r2SCAN+rVV10 gives HNEt2 adsorbed on amorphous SiO2 with 4.1 OH per nm² (coverage 0.69 per nm², reacted: C4H12N (with H from the surface, unbound)) (remark: this method missed its lab check; one small patch, and a learned potential made the glass; the surface is metastable, as it has a lower form; other products may be lower) an E_ads for reactive adsorption from the gas phase (negative if exothermic) of -1.33 eV.